Computed values

When an F atom (in F4S, which has no bond to the surface; bonded to S; F-S 1.75 Å; one of 2 alike) of reacted SF6 (split into F4S (with no bond to the surface) and 2 × F (on Si)) on F–Si(100)(2×1) with one Si–F bond per dimer atom (adsorption density 0.85 nm⁻²) is calculated with r²SCAN ΔSCF on r²SCAN+rVV10 geometries (remark: its lab check passed, but had no case like this; other products may be lower), the F 1s binding energy (referenced to the vacuum level of the adsorbate-free surface, calibrated to one measured line) is 691.11 eV.
We ran r²SCAN ΔSCF on r²SCAN+rVV10 geometries on an F atom (bonded to Zn of the surface) of reacted ClF3 (split into ClF2 (on O and Zn) and F (on Zn)) on hydroxylated wurtzite ZnO(0001) with a bridging OH density of 5.6 × 10¹⁴ cm⁻² (adsorption density 0.92 nm⁻²) (remark: its lab check passed, but had no case like this; the slab has an unscreened polarization field; the slab's own field lowers the top's lines by roughly 0.2 eV against the substrate's; other products may be lower) and found that its F 1s binding energy (referenced to the vacuum level of the adsorbate-free surface, calibrated to one measured line) is 686.74 eV.
We ran PBEsol ΔSCF on r²SCAN+rVV10 geometries on an F atom (in F5Mo; bonded to Mo, and to In of the surface; F-Mo 1.93 Å, F-surface In 2.30 Å; one of 2 alike) of reacted MoF6 (split into F5MoO (with O from the slab, on In) and F (on In)) on In2O3(111) (bixbyite, clean surface) (adsorption density 0.56 nm⁻²) (remark: its lab check passed, but had no case like this; other products may be lower; less sure, as electrons probably drifted into a level that the hole pulls down) and found that its F 1s binding energy (referenced to the vacuum level of the adsorbate-free surface, calibrated to one measured line) is 691.03 eV.
When an F atom (in F5W; bonded to W) of the adsorbed product of the step O-H* + WF6 → O-WF5* + HF on β-phase Ga2O3 (010) facet with a hydroxyl layer of 5.8 terminally bound and 5.8 bridge-bonded OH per nm² (adsorption density 0.73 nm⁻²) is calculated with HSE06 ΔSCF on r²SCAN+rVV10 geometries (remark: its lab check passed, but had no case like this; the product may have lower forms; less sure, as electrons probably drifted into a level that the hole pulls down), the F 1s binding energy (referenced to the vacuum level of the adsorbate-free surface, calibrated to one measured line) is 690.14 eV.
We ran HSE06 ΔSCF on an added F atom (bonded to 1 Si at 1.57 Å; 4.2 Å into the amorphous SiO2 from the interface) at a Si dangling bond (backed by three O) with added F (charge 0; 4.0 Å into the amorphous SiO2 from the interface) in a stack of SiO2 on Si(001) (model 4) (remark: atoms' shifts narrowly missed their lab check; one small model of the interface) and found that its Si-VBM-referenced F 1s binding energy Eb with single-line calibration to experiment is 686.17 eV.
We ran HSE06 ΔSCF on r²SCAN+rVV10 geometries on an F atom (in F6Mo; bonded to Mo, and to Si of the surface) of reacted MoF6 (split into F5Mo (on Ge) and F (on Si)) on Si0.5Ge0.5(100) with all dimers as OH–Si–Ge–H, alternating in orientation along the row (adsorption density 0.82 nm⁻²) (remark: its lab check passed, but had no case like this; one random arrangement of the alloy; other products may be lower) and found that its F 1s binding energy (referenced to the vacuum level of the adsorbate-free surface, calibrated to one measured line) is 690.59 eV.
We ran PBEsol ΔSCF on r²SCAN+rVV10 geometries on an F atom (in C2F3; bonded to C; F-C 1.31 Å) of reacted hexafluorobutadiene (split into C2F3 (on N and Si), C2F2 (on N and Si) and F (on Si)) on bare (0001) face of beta-Si3N4 (adsorption density 0.67 nm⁻²) (remark: its lab check passed, but had no case like this; the surface is metastable, as it has a lower form; other products may be lower; less sure, as electrons probably drifted into a level that the hole pulls down) and found that its F 1s binding energy (referenced to the vacuum level of the adsorbate-free surface, calibrated to one measured line) is 693.57 eV.
When a surface F atom (bonded to Ti, and to Mo of the adsorbate; level with the adsorbate-free surface's top heavy atom) beside reacted MoO2Cl2 (turned into Cl2FMoO2 (with F from the slab, on F and Ti)) on fluorine-terminated anatase TiO2(101) with 5.2 terminal and 5.2 bridging F atoms per square nanometre (adsorption density 0.86 nm⁻²) is calculated with PBEsol ΔSCF on r²SCAN+rVV10 geometries (remark: its lab check passed, but had no case like this; other products may be lower), the F 1s binding energy (referenced to the vacuum level of the adsorbate-free surface, calibrated to one measured line) is 691.24 eV.
We ran HSE06 ΔSCF on r²SCAN+rVV10 geometries on a surface F atom (bonded to 2 Al; level with the adsorbate-free surface's top heavy atom) beside reacted SiHCl3 (split into Cl2HSi (on O) and Cl (on Al)) on amorphous Al2O3 with 7.2 F atoms/nm² (adsorption density 0.90 nm⁻²) (remark: its lab check passed, but had no case like this; one small patch, and a learned potential made the glass; the surface is metastable, as it has a lower form; other products may be lower) and found that its F 1s binding energy (referenced to the vacuum level of the adsorbate-free surface, calibrated to one measured line) is 692.46 eV.
We ran HSE06 ΔSCF on r²SCAN+rVV10 geometries on an F atom (bonded to 2 Hf of the surface; F-surface Hf 2.05 to 2.19 Å) of reacted ClF3 (split into ClF (on O) and 2 × F (on Hf)) on bare monoclinic HfO2(001) (coverage 0.95 per nm²) (remark: its lab check passed, but had no case like this; the surface is metastable, as it has a lower form; other products may be lower) and found that its F 1s binding energy (referenced to the vacuum level of the adsorbate-free surface, calibrated to one measured line) is 691.15 eV.
We ran PBEsol ΔSCF on r²SCAN+rVV10 geometries on an F atom (bonded to Hf; accepting an H bond from N; one of 4 alike) of intact adsorbed HfF4 on (111) surface of TiN with a full NH overlayer where the next nitrogen layer would lie (adsorption density 1.08 nm⁻²) (remark: its lab check passed, but had no case like this; an idealized termination) and found that its F 1s binding energy (referenced to the Fermi level, calibrated to one measured line) is 683.72 eV.
When an added F atom (bonded to 1 Al at 1.92 Å and 1 Ge at 2.02 Å with an angle of 126°; 0.4 Å into the amorphous Al2O3 from the interface) at a Ge dangling bond (backed by three Ge) with added F (charge 0; 0.1 Å into the amorphous Al2O3 from the interface) in a stack of Al2O3 on Ge(001) is calculated with r²SCAN ΔSCF on HSE06 geometries (remark: atoms' shifts narrowly missed their lab check; one small model of the interface; includes a wider rearrangement of the stack), the Ge-VBM-referenced F 1s binding energy Eb with single-line calibration to experiment is 684.30 eV.
When an F atom (bonded to Hf, and to Zr of the surface; one of 2 alike) of intact adsorbed HfF4 on hydroxylated monoclinic ZrO2(-111), with 4.5 bridging OH per nm² (coverage 0.75 per nm²) is calculated with r²SCAN ΔSCF on r²SCAN+rVV10 geometries (remark: its lab check passed, but had no case like this; a bond of the surface opens), the F 1s binding energy (referenced to the vacuum level of the adsorbate-free surface, calibrated to one measured line) is 690.18 eV.
When an F atom (in a molecule with no bond to the surface; bonded to Cl; accepting an H bond from O; one of 2 alike) of intact adsorbed ClF3 on α-cristobalite SiO2(101) surface with 2.4 OSi(CH3)3 and 2.4 OH groups per nm² (adsorption density 0.61 nm⁻²) is calculated with HSE06 ΔSCF on r²SCAN+rVV10 geometries (remark: its lab check passed, but had no case like this; one of several forms of this termination; at best metastable, as a reacted form is lower), the F 1s binding energy (referenced to the vacuum level of the adsorbate-free surface, calibrated to one measured line) is 690.12 eV.
We ran r²SCAN ΔSCF on HSE06 geometries on an added F atom (bonded to 1 Al at 1.73 Å and 1 In at 2.30 Å with an angle of 117°; 2.3 Å into the amorphous Al2O3 from the interface) at an O vacancy with added F (charge +1; 2.3 Å into the amorphous Al2O3 from the interface) in a stack of amorphous Al2O3/amorphous InGaZnO4 heterostructure (remark: atoms' shifts narrowly missed their lab check; one small model of the interface) and found that its core-level F 1s binding energy (on a scale that puts the mean O 1s line of the amorphous Al2O3 at 531 eV, calibrated to one measured line of each element) is 686.04 eV.
We ran HSE06 ΔSCF on an added F atom (bonded to 1 Si at 1.59 Å; 2.1 Å into the amorphous SiO2 from the interface) at a Si dangling bond (backed by two O and one Si) with added F (charge 0; 1.7 Å into the amorphous SiO2 from the interface) in a stack of SiO2 on Si0.75Ge0.25(110) biaxially strained to the Si lattice constant (remark: atoms' shifts narrowly missed their lab check; one small model of the interface) and found that its fluorine 1s core-electron binding energy (ref. Si0.75Ge0.25 VBM, single-line experimental calibration) is 685.72 eV.